First-principles data

PBEsol predicts that AcInSe2 in P21/m has a calculated E_gap of 1.29 eV.